Calculated properties

Formula; Space group; Case; Functional; Remark; Result
NH2NH on NH-precovered Ir(111) (7.8 NH/nm²); -; 1.03 nm² surface supercell; rev-vdW-DF2; the layer rearranges into a higher form than its reference, and a lower one may exist; "d_min(N–Ir), adsorbate N to surface Ir 2.10 angstrom; nitrogen–hydrogen bond length in the adsorbate 1.03 angstrom; intra-adsorbate N–N bond length 1.48 angstrom"
Al6Re; Cmcm; -; r2SCAN + defect scattering theory; "not checked against measurements; this defect holds the excess only below a site fraction of about 4e-09 at 400 °C; only the initial slope, as a whole at.% may add far less; may not be converged with the cell's size"; residual resistivity per at.% of excess Re (dilute limit, with Al vacancy as the compensating defect, at the 8f Al site) 281 μΩ cm
gas-phase reaction AlCl2(dmae) → AlCl2 + dmae; -; dmae: 2-dimethylaminoethoxo; CCSD(T)//PBE0-D3(BJ); not checked against measurements; ΔH_diss(298 K) of the bond 613.6 kJ mol⁻¹
SiF3N(CH3)2 adsorbed on the Si-terminated NbSi2(10-12) surface; -; -; rev-vdW-DF2; -; "carbon–nitrogen bond length in the adsorbate 1.48 angstrom; nitrogen–silicon bond length in the adsorbate 1.73 angstrom; longest Si–F bond in the adsorbed species 1.59 angstrom"
Mo/Pd(2 ML)/Ru(0001) (single adatom, pseudomorphic film); -; -; DFT (PBEsol); "not checked against measurements; functionals disagree on its spin; the added element's arrangement is assumed"; Ed (hopping, easiest direction) 0.059 eV
restructured a-InGaZnO4 with OH groups after adsorption of 6.9 HF molecules per nm²; -; surface unit cell of 1.16 nm²; r2SCAN+rVV10; "a rebuilt layer, which a real surface needn't reach; one patch of a glass that a learned potential made"; nbb,broken per simulation cell 8
Ag3 O1; No. 162; cell and coordinates from the r²SCAN meta-GGA; LAK; it has a gap, or nearly one, in some functional, so may be no metal; "ρλ along the a axis at constant λ 123 ×10⁻¹⁶ Ω m²; c-axis ρ₀λ figure of merit in the constant-mean-free-path approximation 102 ×10⁻¹⁶ Ω m²; constant-mean-free-path ρλ (harmonic mean over the three principal axes) 115 ×10⁻¹⁶ Ω m²"
amorphous In-Ga oxide (In:Ga = 1:1); -; "In atom (with a share of the trapped electrons; neighbours O at 2.10, 2.16, 2.21 and 2.26 Å; nearest metal Ga at 2.53 Å; 4.94 Å from the defect) at interstitial H (charge -1; as a hydroxyl; nearest metals Ga at 2.6 Å, In at 2.6 Å, In at 2.6 Å, In at 2.7 Å and In at 3.2 Å)"; HSE06 on r2SCAN geometries; "such values missed their lab check, which had only other elements; a learned potential made the glass; it may ionize in a larger cell; metals trap two of the electrons, and in HSE06 such forms are almost never as stable as charge +1"; "¹¹⁵In nuclear quadrupole coupling constant (C_Q) -405 MHz; quadrupolar asymmetry 0.55"
amorphous indium zinc oxide with an atomic In:Zn ratio of 1:1; -; "In atom (bonded to 6 O; 3.93 Å from the defect) at interstitial H (charge -1; as a hydroxyl; nearest metals Zn at 2.4 Å, Zn at 2.6 Å, Zn at 2.7 Å, Zn at 2.7 Å and Zn at 2.9 Å)"; r2SCAN meta-GGA; "not checked against measurements; a learned potential made the glass; it may ionize in a larger cell; metals trap two of the electrons, and in HSE06 such forms are almost never as stable as charge +1; includes a lasting rearrangement of the glass; without the cell's charged background, about 0.2 eV higher per unit of positive charge; with the core hole its sign may differ"; "In 1s binding energy shift without final-state effects, relative to the In average in the defect-free film -0.14 eV; initial-state In 1s core-level binding energy shift relative to the same atom in the defect-free structure 0.05 eV"
β-Si3N4(0001) surface with 6.0 NH2 and 6.0 NH groups per nm²; -; adsorbed product of the step N-H* + HfCp(NMe2)3 → N-Hf(NMe2)3* + CpH, surface coverage 0.67 nm⁻²; r2SCAN on r2SCAN+rVV10 geometries; the product may have lower forms; adsorbate-induced vacuum level shift relative to the adsorbate-free surface 0.59 eV
alpha-quartz SiO2; P3221; As on Si's site next to interstitial O, charge 0, spin 1/2, about C1 symmetry, nucleus: As with 5 O at 1.71 to 1.78 Å, part of the defect, 1.72 Å from the atom with the most spin; DD-PBE0 on HSE06 geometries; the isotropic part lacks core polarization; "⁷⁵As isotropic hfcc -159 MHz; ⁷⁵As anisotropic HFCC (A∥ − A_iso)/2 -3.72 MHz"
zinc-blende GeSi; F-43m; Co on Si's site, in the growth that favours it most, with chemical potentials relative to the elements of -1.23 eV for Co and 0 eV for Si; r2SCAN with HSE06 band edges; not checked against measurements; "defect formation energy at the valence band maximum (q = +1) 3.01 eV; defect formation energy at the valence band maximum (q = 0) 3.03 eV; defect formation energy at the valence band maximum (q = -1) 3.54 eV; defect formation energy at the valence band maximum (q = -3) 6.29 eV; midgap formation energy 3.00 eV"
(100) surface of LiF; -; reaction LiI* → Li vacancy + LiI(g) at a top Li atom (originally bonded to 5 F), surface unit cell of 1.18 nm²; r2SCAN+rVV10; not checked against measurements; energy change on desorption of the etch product 3.16 eV
7-layer stack of H-MoTe2 in AbA BcB CaC AbA BcB CaC AbA stacking; -; registry given bottom first, anions in caps; rev-vdW-DF2 with spin-orbit coupling; not checked against measurements; "vacuum-aligned VBM at K (upper-side vacuum) -4.956 eV; VBM weight on layer 1 from the bottom 0.00 %; VBM weight on layer 2 from the bottom 0.00 %; VBM weight on layer 3 from the bottom 0.00 %; VBM weight on layer 4 from the bottom 0.00 %; VBM weight on layer 5 from the bottom 0.00 %"
HfNCl3 on the mixed hafnium/nitrogen-terminated HfN (100) surface; -; -; rev-vdW-DF2; -; "d_min(Hf–N), adsorbate Hf to surface N 2.14 angstrom; d_min(Hf_ads-Hf_surf) 3.00 angstrom; d_min(Cl–Hf), adsorbate Cl to surface Hf 2.59 angstrom; d_min(N–Hf), adsorbate N to surface Hf 1.97 angstrom; longest Hf–Cl bond in the adsorbed species 2.71 angstrom; hafnium–nitrogen bond length in the adsorbate 1.90 angstrom"
InAs (F-43m) with a substitutional yttrium concentration of 1.1×10²¹ cm⁻³ (6.25% of the indium sublattice); -; ordered doping with neutral centers, lattice parameters constrained to undoped r2SCAN+rVV10 values, excluding spin-orbit coupling; TASK on r2SCAN geometries; not checked against measurements; number of mobile carriers per dopant in the bands of the host 0.00
clean (111) surface of copper; -; "tetrakis(dimethylamido)hafnium adsorbed on a full inhibitor layer of 3-hexyne (bound by hexyne → C6H9* + ½ H2; 2.7 per nm²), 1.48 nm² slab cell, gas phase at 10 Pa"; transition-state theory on optB88-vdW//r2SCAN+rVV10; "not checked against measurements; with estimated vibrations"; log10 of the fractional coverage of physisorbed or chemisorbed intact molecules in equilibrium with the gas at 250 °C, not counting reactions -8.0
gaseous Ru(iPrCp)⁻; -; triplet, anion of: (isopropylcyclopentadienyl)ruthenium; r2SCAN-D4//ωB97X-D3(BJ); a ground state's spin is unsure; E_elec(S = 2) − E_elec(S = 1) 0.01 eV
SiH3Cl adsorbed on bare α-Al2O3(0001); -; coverage 0.73 per nm², intact; r2SCAN+rVV10; "partly dissociated, with a bond stretched by over 18%; at best metastable, as a reacted form is lower in r2SCAN+rVV10; a bond of the surface opens"; "d_min(Cl_ads-Al_surf) 2.20 angstrom; d_min(H_ads-Al_surf) 1.70 angstrom; d_min(Si_ads-O_surf) 1.69 angstrom; maximum adsorption-induced Si–Cl bond length change 0.481 angstrom; maximum adsorption-induced Si–H bond length change 0.201 angstrom"
single gas-phase pair of neutral V and Cu atoms; -; pair energy minus the sum of the isolated-atom energies, lowest state found; scalar-relativistic LDA; not checked against measurements; "pair potential V(r) at r = 0.2 Å 12045.3 eV; pair potential V(r) at r = 0.25 Å 7299.9 eV; pair potential V(r) at r = 0.3 Å 4698.3 eV; pair potential V(r) at r = 0.35 Å 3194.2 eV; pair potential V(r) at r = 0.4 Å 2272.1 eV; pair potential V(r) at r = 0.45 Å 1608.8 eV"
Σ73 (1 1 12)[1-10] symmetric tilt grain boundary in bcc W; -; -; r2SCAN meta-GGA; "not checked against measurements; may depend on the cell's size"; reversible work of separation into plain, relaxed crystal faces 6.33 J m⁻²
amorphous Si4O5N2; -; one Xe atom, at one cell's bottleneck, in a ring of 7 Si, 2 N and 5 O atoms, centred 1.6 Å from the nearest atom of the undisturbed glass, closest contact Xe to O 2.56 Å; r2SCAN on r2SCAN+rVV10 geometries; "not checked against measurements; a learned potential made the glass"; "permeation activation energy EP (maximum along the most favorable pathway through the glass, measured from the free gas) 5.88 eV; diffusion activation energy ED (maximum along the most favourable pathway through the glass, measured from the most stable site) 4.87 eV"
O1 Zn1; -; Zn(i)–S(O) center, charge +2, atom: O with 5 Zn at 2.01 to 2.13 Å, 2.0 Å from the defect; r2SCAN meta-GGA; -; "ground-state q_Bader(O) -1.28 e; defect-induced change in the Bader charge on oxygen -0.01 e"
amorphous multicomponent oxide with In, Ga and Zn cations in a mole ratio of 4:1:1; -; "O atom (neighbours Zn at 1.98 Å (which has 5 O), In at 2.13 Å (4 O), In at 2.16 Å (6 O), In at 2.22 Å (6 O); 2.96 Å from the defect) at an O vacancy (charge 0; the missing O was bonded to 2 In, 1 Ga and 1 Zn; nearest metals Ga at 1.3 Å, In at 2.0 Å, In at 2.4 Å, Zn at 2.5 Å and In at 3.5 Å)"; HSE06 ΔSCF on r2SCAN geometries; "not checked against measurements; a learned potential made the glass"; ΔEB(O 1s) with respect to the pristine-film O average 0.06 eV